MS-PBEl gives Si substituting for C (next to 5 Hf and 1 Mo) in Hf3MoC4 [P-1] (1 in 16) a N(E) within ~0.4 eV of EF of 0.332 states/eV per atom.

HSE predicts that N_C (site 3 of 4) in rhombohedral Ta5V2C7 [No. 166] (doped with 4.76% nitrogen) has a N(E) within ~0.4 eV of EF of 0.288 states/eV per atom.

HSEsol predicts that tetragonal La2Au4Ga3Si [No. 115] has a N(E) within ~0.4 eV of EF of 0.405 states/eV per atom.

r²SCAN+D3(BJ) predicts that N_S in rhombohedral Zr2PS2 [No. 166] (sublattice concentration 1/14) has a N(E) within ~0.4 eV of EF of 0.239 states/eV per atom.

GFN1-xTB (tight binding) predicts that B substituting for S (site 3 of 3) in Pt2S3 [C2/m] (1 in 18) has a N(E) within ~0.4 eV of EF of 0.236 states/eV per atom.

GGA-PBEsol gives Cl_Se (3-fold site) in Chevrel-phase SrMo6Se8 (sublattice concentration 1/16) a N(E) within ~0.4 eV of EF of 0.402 states/eV per atom.

r²SCAN+SOC gives Cu substituting for Ag in AgGa6Sn [P4/mmm] (1 in 4) a N(E) within ~0.4 eV of EF of 0.348 states/eV per atom.

r²SCAN predicts that Pt_Ir (site 1 of 2) in hexagonal BaIr [No. 194] (sublattice concentration 1/16) has a N(E) within ~0.4 eV of EF of 1.077 states/eV per atom.

LDA gives B_i^{0} in orthorhombic ScZrCu10 [No. 47] (24 atoms per supercell) a N(E) within ~0.4 eV of EF of 0.547 states/eV per atom.

HSE predicts that Ca substituting for Sr (next to 12 Rh and 6 Zn) in Sr2Rh5Zn5 [Pmmm] (1 in 4) has a N(E) within ~0.4 eV of EF of 0.351 states/eV per atom.

rev-vdW-DF2 gives monoclinic Sr2Pd3 [No. 15] a N(E) within ~0.4 eV of EF of 0.342 states/eV per atom.

HSE gives Zn_Cu (next to 8 Al and 2 Ru) in tetragonal RuIrCu2Al8 [No. 89] (sublattice concentration 1/8) a N(E) within ~0.4 eV of EF of 0.368 states/eV per atom.

r²SCAN gives Cl_O (next to 2 Cu) in orthorhombic distrontium cuprate [No. 71] (sublattice concentration 1/15) a N(E) within ~0.4 eV of EF of 0.156 states/eV per atom.

r²SCAN+SOC gives v_Ti^{0} in tetragonal LaTi2Rh2 [No. 139] (25 atoms per supercell) a N(E) within ~0.4 eV of EF of 0.914 states/eV per atom.

GGA-PBEsol gives Sn_Sb in tetragonal HfTiSb [No. 129] (sublattice concentration 1/8) a N(E) within ~0.4 eV of EF of 0.646 states/eV per atom.

HSE12s gives Zn_Ga (site 2 of 3) in orthorhombic Ca2Pd3AuGa4 [No. 21] (sublattice concentration 1/12) a N(E) within ~0.4 eV of EF of 0.404 states/eV per atom.

GGA-PBEsol gives Pb substituting for Ag in Ag [Fm-3m] (1 in 27) (remark: doubtful) a N(E) within ~0.4 eV of EF of 0.283 states/eV per atom.

HSE gives tetragonal SrInN [No. 129] a N(E) within ~0.4 eV of EF of 0.115 states/eV per atom.

GGA-PBEsol predicts that Cu substituting for Co in Fe2Co [P-6m2] (1 in 18) (remark: doubtful: it relaxed to a cell whose proportions differ from the given one's by over 8%) has a N(E) within ~0.4 eV of EF of 1.422 states/eV per atom, a spin polarisation in the vicinity of the Fermi level of 6.62 %, a net spin magnetisation per cell of 13.48 Bohr magnetons and a maximum local spin moment of 1.581 Bohr magnetons.

HSE predicts that Cd_Mg (site 1 of 5) in hexagonal Mg15Y [No. 187] (sublattice concentration 1/45) has a N(E) within ~0.4 eV of EF of 0.392 states/eV per atom.

r²SCAN gives cubic MgHfCuZn [No. 216] a N(E) within ~0.4 eV of EF of 0.333 states/eV per atom.

LDA predicts that Va_Ru^{0} in cubic V3Ru [No. 225] (32 atoms per supercell) has a N(E) within ~0.4 eV of EF of 0.937 states/eV per atom.

BEEF-vdW gives 1T-NbSe2 [P-3m1] a N(E) within ~0.4 eV of EF of 0.558 states/eV per atom.

AM05 predicts that Re substituting for W (next to 8 V and 6 W) in TaV2W3 [P4/mmm] (1 in 12) has a N(E) within ~0.4 eV of EF of 0.756 states/eV per atom.

GGA-PBEsol gives Va_O^{0} (next to 2 Ti and 1 V) in orthorhombic TiVO4 [No. 26] (24 atoms per supercell) a N(E) within ~0.4 eV of EF of 0.306 states/eV per atom, a spin polarisation in the vicinity of the Fermi level of 50.36 %, a net spin magnetisation per cell of 3.96 Bohr magnetons and a maximum local spin moment of 1.009 Bohr magnetons.

HSE gives v_Ge^{0} (4-fold site) in tetragonal LaIr2Ge2 [No. 129] (30 atoms per supercell) a N(E) within ~0.4 eV of EF of 0.428 states/eV per atom.

r²SCAN predicts that orthorhombic La2AgCu [No. 31] has a N(E) within ~0.4 eV of EF of 0.862 states/eV per atom.

rVV10 predicts that v_W^{0} (site 1 of 2) in monoclinic NbW2MoSe8 [No. 8] (24 atoms per supercell) has a N(E) within ~0.4 eV of EF of 0.218 states/eV per atom.

r²SCAN+SOC gives v_Hf^{0} in tetragonal Hf4NbN5 [No. 87] (30 atoms per supercell) a N(E) within ~0.4 eV of EF of 0.256 states/eV per atom.

mBEEF gives tetragonal ordered Ta0.5Nb0.5Mo3 [No. 123] a N(E) within ~0.4 eV of EF of 0.516 states/eV per atom.

HISS predicts that Au_Si in orthorhombic nickel monosilicide [No. 59] (sublattice concentration 1/16) has a N(E) within ~0.4 eV of EF of 0.135 states/eV per atom.

LDA predicts that Cs_Ba (next to 12 Ag and 6 Au) in orthorhombic Ba2Au5Ag5 [No. 47] (sublattice concentration 1/4) has a N(E) within ~0.4 eV of EF of 0.355 states/eV per atom.